DFT results

* rhombohedral ZnMg3O4 [R3m, #160]: MACE-MPA-0 (machine-learned potential) atomic volume 9.9 Å³ per atom
* monoclinic Bi4Mg4CaBa [P2/m, #10]: GGA-PBEsol atomic volume 31.6 Å³ per atom
* tetragonal TaTiN2 [P4/mmm, #123], (001)-plane biaxial strain: +2%: PET-OMat-S (machine-learned potential) atomic volume 10.6 Å³ per atom
* monoclinic Al4GaSb5 [Cm, #8], (100)-plane biaxial strain: -2.4%: PET-OMat-S (machine-learned potential) atomic volume 29.2 Å³ per atom